Calculated properties

Ba2MgSbO6 [R-3m]; DFT (r2SCAN); bare plasma frequency ω$_{pl}$ 1.14 eV; rms electron group velocity at E$_F$ 1.26 ×10⁵ m/s; electrical resistivity times electron MFP 49.9 ×10⁻¹⁶ Ω m²; plasma frequency along the direction where it is lowest 0.71 eV; maximum Drude plasma frequency 1.30 eV; ρλ along the most favorable axis 38.8 ×10⁻¹⁶ Ω m²
HfPd$_6$Pt [P4/mmm]; DFT (r2SCAN); bare plasma frequency ω$_{pl}$ 4.02 eV; rms electron group velocity at E$_F$ 3.41 ×10⁵ m/s; electrical resistivity times electron MFP 12.9 ×10⁻¹⁶ Ω m²; plasma frequency along the direction where it is lowest 3.79 eV; maximum Drude plasma frequency 4.13 eV; ρλ along the most favorable axis 12.9 ×10⁻¹⁶ Ω m²
Ba8IrO2 [C2/m]; r2SCAN+rVV10; bare plasma frequency ω$_{pl}$ 1.28 eV; rms electron group velocity at E$_F$ 2.44 ×10⁵ m/s; electrical resistivity times electron MFP 78.7 ×10⁻¹⁶ Ω m²; plasma frequency along the direction where it is lowest 0.95 eV; maximum Drude plasma frequency 1.65 eV; ρλ along the most favorable axis 50.8 ×10⁻¹⁶ Ω m²
Sr2Pd4CuSn3 [P-4m2]; DFT (r2SCAN); bare plasma frequency ω$_{pl}$ 4.76 eV; rms electron group velocity at E$_F$ 6.44 ×10⁵ m/s; electrical resistivity times electron MFP 14.3 ×10⁻¹⁶ Ω m²; plasma frequency along the direction where it is lowest 3.55 eV; maximum Drude plasma frequency 5.27 eV; ρλ along the most favorable axis 11.6 ×10⁻¹⁶ Ω m²
Pd$_5$Ag$_4$Zn [P4/mmm]; DFT (r2SCAN); bare plasma frequency ω$_{pl}$ 6.64 eV; rms electron group velocity at E$_F$ 9.01 ×10⁵ m/s; electrical resistivity times electron MFP 10.7 ×10⁻¹⁶ Ω m²; plasma frequency along the direction where it is lowest 6.39 eV; maximum Drude plasma frequency 6.77 eV; ρλ along the most favorable axis 9.70 ×10⁻¹⁶ Ω m²
AgAu$_4$Ge [Amm2]; DFT (r2SCAN); bare plasma frequency ω$_{pl}$ 6.44 eV; rms electron group velocity at E$_F$ 10.1 ×10⁵ m/s; electrical resistivity times electron MFP 12.7 ×10⁻¹⁶ Ω m²; plasma frequency along the direction where it is lowest 5.95 eV; maximum Drude plasma frequency 7.05 eV; ρλ along the most favorable axis 10.8 ×10⁻¹⁶ Ω m²
LaAu$_{10}$Zn$_2$ [Fmmm]; DFT (r2SCAN); bare plasma frequency ω$_{pl}$ 4.19 eV; rms electron group velocity at E$_F$ 6.48 ×10⁵ m/s; electrical resistivity times electron MFP 19.4 ×10⁻¹⁶ Ω m²; plasma frequency along the direction where it is lowest 3.85 eV; maximum Drude plasma frequency 4.47 eV; ρλ along the most favorable axis 17.8 ×10⁻¹⁶ Ω m²
Ag$_3$TiTe$_4$ [P$\bar{4}$3m]; r2SCAN+rVV10; bare plasma frequency ω$_{pl}$ 1.97 eV; rms electron group velocity at E$_F$ 1.99 ×10⁵ m/s; electrical resistivity times electron MFP 29.4 ×10⁻¹⁶ Ω m²
Ba$_4$IrAg [C2/c]; DFT (r2SCAN); bare plasma frequency ω$_{pl}$ 1.24 eV; rms electron group velocity at E$_F$ 2.66 ×10⁵ m/s; electrical resistivity times electron MFP 91.2 ×10⁻¹⁶ Ω m²; plasma frequency along the direction where it is lowest 1.19 eV; maximum Drude plasma frequency 1.32 eV; ρλ along the most favorable axis 77.8 ×10⁻¹⁶ Ω m²
SrCo$_3$Ga$_2$ [P6/mmm]; DFT (r2SCAN); bare plasma frequency ω$_{pl}$ 4.07 eV; rms electron group velocity at E$_F$ 4.04 ×10⁵ m/s; electrical resistivity times electron MFP 16.5 ×10⁻¹⁶ Ω m²; plasma frequency along the direction where it is lowest 3.62 eV; maximum Drude plasma frequency 4.86 eV; ρλ along the most favorable axis 15.8 ×10⁻¹⁶ Ω m²
Ag$_5$Au$_4$Zn$_2$ [P2/m]; DFT (r2SCAN); bare plasma frequency ω$_{pl}$ 6.14 eV; rms electron group velocity at E$_F$ 9.65 ×10⁵ m/s; electrical resistivity times electron MFP 13.7 ×10⁻¹⁶ Ω m²; plasma frequency along the direction where it is lowest 5.56 eV; maximum Drude plasma frequency 6.55 eV; ρλ along the most favorable axis 10.9 ×10⁻¹⁶ Ω m²
Ta$_3$WMo$_8$ [P1]; DFT (r2SCAN); bare plasma frequency ω$_{pl}$ 6.02 eV; rms electron group velocity at E$_F$ 7.19 ×10⁵ m/s; electrical resistivity times electron MFP 10.6 ×10⁻¹⁶ Ω m²; plasma frequency along the direction where it is lowest 5.55 eV; maximum Drude plasma frequency 6.56 eV; ρλ along the most favorable axis 9.36 ×10⁻¹⁶ Ω m²
Gd3Sn7 [Cmmm]; DFT (r2SCAN); bare plasma frequency ω$_{pl}$ 3.61 eV; rms electron group velocity at E$_F$ 5.99 ×10⁵ m/s; electrical resistivity times electron MFP 25.0 ×10⁻¹⁶ Ω m²; plasma frequency along the direction where it is lowest 2.41 eV; maximum Drude plasma frequency 4.29 eV; ρλ along the most favorable axis 19.2 ×10⁻¹⁶ Ω m²
Cu$_2$SnSiAs$_4$ [I$\bar{4}$]; DFT (r2SCAN); bare plasma frequency ω$_{pl}$ 3.74 eV; rms electron group velocity at E$_F$ 4.74 ×10⁵ m/s; electrical resistivity times electron MFP 19.1 ×10⁻¹⁶ Ω m²; plasma frequency along the direction where it is lowest 3.65 eV; maximum Drude plasma frequency 3.91 eV; ρλ along the most favorable axis 18.3 ×10⁻¹⁶ Ω m²
LaPd$_2$Zn$_9$ [I4$_1$/amd]; DFT (r2SCAN); bare plasma frequency ω$_{pl}$ 3.01 eV; rms electron group velocity at E$_F$ 3.44 ×10⁵ m/s; electrical resistivity times electron MFP 20.9 ×10⁻¹⁶ Ω m²; plasma frequency along the direction where it is lowest 2.81 eV; maximum Drude plasma frequency 3.10 eV; ρλ along the most favorable axis 20.2 ×10⁻¹⁶ Ω m²
DyPtIn [P$\bar{6}$2m]; DFT (r2SCAN); bare plasma frequency ω$_{pl}$ 3.83 eV; rms electron group velocity at E$_F$ 3.75 ×10⁵ m/s; electrical resistivity times electron MFP 15.7 ×10⁻¹⁶ Ω m²; plasma frequency along the direction where it is lowest 3.17 eV; maximum Drude plasma frequency 4.90 eV; ρλ along the most favorable axis 9.35 ×10⁻¹⁶ Ω m²
Pt$_2$AuZn$_5$ [I4/mmm]; DFT (r2SCAN); bare plasma frequency ω$_{pl}$ 7.50 eV; rms electron group velocity at E$_F$ 10.6 ×10⁵ m/s; electrical resistivity times electron MFP 9.52 ×10⁻¹⁶ Ω m²; plasma frequency along the direction where it is lowest 6.52 eV; maximum Drude plasma frequency 7.95 eV; ρλ along the most favorable axis 8.63 ×10⁻¹⁶ Ω m²
NbPd$_2$Te$_3$ [P2$_1$/m]; r2SCAN+rVV10; bare plasma frequency ω$_{pl}$ 2.31 eV; rms electron group velocity at E$_F$ 3.17 ×10⁵ m/s; electrical resistivity times electron MFP 32.9 ×10⁻¹⁶ Ω m²; plasma frequency along the direction where it is lowest 1.12 eV; maximum Drude plasma frequency 3.30 eV; ρλ along the most favorable axis 17.6 ×10⁻¹⁶ Ω m²
Zr3Se [Pnma]; DFT (r2SCAN); bare plasma frequency ω$_{pl}$ 2.37 eV; rms electron group velocity at E$_F$ 2.71 ×10⁵ m/s; electrical resistivity times electron MFP 25.1 ×10⁻¹⁶ Ω m²; plasma frequency along the direction where it is lowest 2.27 eV; maximum Drude plasma frequency 2.54 eV; ρλ along the most favorable axis 21.4 ×10⁻¹⁶ Ω m²
CaGa$_2$Bi [P4/mmm]; DFT (r2SCAN); bare plasma frequency ω$_{pl}$ 6.60 eV; rms electron group velocity at E$_F$ 9.17 ×10⁵ m/s; electrical resistivity times electron MFP 11.1 ×10⁻¹⁶ Ω m²; plasma frequency along the direction where it is lowest 6.42 eV; maximum Drude plasma frequency 6.96 eV; ρλ along the most favorable axis 9.99 ×10⁻¹⁶ Ω m²
In$_2$CrF$_4$ [P2/m]; r2SCAN+U+rVV10; bare plasma frequency ω$_{pl}$ 2.67 eV; rms electron group velocity at E$_F$ 6.37 ×10⁵ m/s; electrical resistivity times electron MFP 47.8 ×10⁻¹⁶ Ω m²; plasma frequency along the direction where it is lowest 0.53 eV; maximum Drude plasma frequency 3.43 eV; ρλ along the most favorable axis 28.4 ×10⁻¹⁶ Ω m²
TiPd$_6$Au [P4/mmm]; DFT (r2SCAN); bare plasma frequency ω$_{pl}$ 4.37 eV; rms electron group velocity at E$_F$ 4.09 ×10⁵ m/s; electrical resistivity times electron MFP 12.2 ×10⁻¹⁶ Ω m²; plasma frequency along the direction where it is lowest 4.21 eV; maximum Drude plasma frequency 4.45 eV; ρλ along the most favorable axis 12.1 ×10⁻¹⁶ Ω m²
Sc3RhZn3Ge2 [P-62m]; DFT (r2SCAN); bare plasma frequency ω$_{pl}$ 3.16 eV; rms electron group velocity at E$_F$ 3.65 ×10⁵ m/s; electrical resistivity times electron MFP 19.8 ×10⁻¹⁶ Ω m²; plasma frequency along the direction where it is lowest 3.07 eV; maximum Drude plasma frequency 3.33 eV; ρλ along the most favorable axis 18.4 ×10⁻¹⁶ Ω m²
Rh6Zn5In [Immm]; DFT (r2SCAN); bare plasma frequency ω$_{pl}$ 6.15 eV; rms electron group velocity at E$_F$ 7.01 ×10⁵ m/s; electrical resistivity times electron MFP 9.50 ×10⁻¹⁶ Ω m²; plasma frequency along the direction where it is lowest 6.00 eV; maximum Drude plasma frequency 6.36 eV; ρλ along the most favorable axis 9.00 ×10⁻¹⁶ Ω m²